At the HSE06, on the structure from r²SCAN+D4, of the electrons alone, at long wavelengths level, ZrSe2 (R-3m) shows a birefringence Δn calculated with HSE06 of 1.043 and a HSE06 refractive index of 2.966.

According to HSE06, on the structure from r²SCAN, of the electrons alone, at long wavelengths, Ti3MnBiGd3O14 (R-3m, no. 166) has a birefringence Δn calculated with HSE06 of 0.023 and a HSE06 refractive index of 2.386.

At the HSE06, on the structure from r²SCAN+rVV10, of the electrons alone, at long wavelengths level, SrZnC2N4 (Pnma, no. 62) shows a birefringence Δn calculated with HSE06 of 0.440 and a HSE06 refractive index of 1.801.

At the HSE06, on the structure from r²SCAN+rVV10, of the electrons alone, at long wavelengths level, tin monoxide (P31c, no. 159) shows a birefringence Δn calculated with HSE06 of 0.040 and a HSE06 refractive index of 2.659. When SnO (P4/nmm) is measured, the refractive index is 2.78 (at 589 nm).

At the HSE06, on the structure from r²SCAN+rVV10, of the electrons alone, at long wavelengths level, bismuth pyrotitanate (P212121, no. 19) shows a birefringence Δn calculated with HSE06 of 0.043 and a HSE06 refractive index of 2.444.

At the HSE06, on the structure from r²SCAN+rVV10, of the electrons alone, at long wavelengths level, HfPbS3 (R3c, no. 161) shows a birefringence Δn calculated with HSE06 of 0.177 and a HSE06 refractive index of 2.988.

At the HSE06, on the structure from r²SCAN+rVV10, of the electrons alone, at long wavelengths level, TiSe2O6 (P21/c, no. 14) shows a birefringence Δn calculated with HSE06 of 0.218 and a HSE06 refractive index of 1.999.

According to HSE06, on the structure from r²SCAN+rVV10, of the electrons alone, at long wavelengths, diindium pentatelluride(I) (Cc, no. 9) has a birefringence Δn calculated with HSE06 of 0.827 and a HSE06 refractive index of 3.359.